First-principles data

According to HISS, phosphorus on the oxygen site (PO) in alpha-aluminum(III) oxide [No. 167] (net spin 0 μB at charge +3 and 1 μB at charge +2, in a metastable form at charge +3) (remark: it has rearranged away from the named sites; one charge is never the lowest (negative U); such values missed their lab check) has a reorganisation energy λ for q = +3, starting at the q = +2 equilibrium geometry of 2.77 eV, a Huang–Rhys factor on the q = +3 potential energy surface, starting from the q = +2 structure of 42, an effective vibrational energy ħΩ of the charge +3 state along the +3/+2 configuration coordinate of 62 meV, a reorganisation energy λ for q = +2, starting at the q = +3 equilibrium geometry of 2.78 eV, a Huang–Rhys factor on the q = +2 potential energy surface, starting from the q = +3 structure of 63 and an effective vibrational energy ħΩ of the charge +2 state along the +3/+2 configuration coordinate of 40 meV. According to HISS, a silicon interstitial (Si(i)) in beta-trisilicon tetranitride (net spin 1 μB at charge -3 and 0 μB at charge -4, in a metastable form at charge -4) (remark: an unsure charge correction; such values missed their lab check) has a reorganisation energy λ for q = -3, starting at the q = -4 equilibrium geometry of 0.67 eV, a Huang–Rhys factor on the q = -3 potential energy surface, starting from the q = -4 structure of 8.6, an effective vibrational energy ħΩ of the charge -3 state along the -3/-4 configuration coordinate of 66 meV, a reorganisation energy λ for q = -4, starting at the q = -3 equilibrium geometry of 0.65 eV, a Huang–Rhys factor on the q = -4 potential energy surface, starting from the q = -3 structure of 8.3 and an effective vibrational energy ħΩ of the charge -4 state along the -3/-4 configuration coordinate of 66 meV.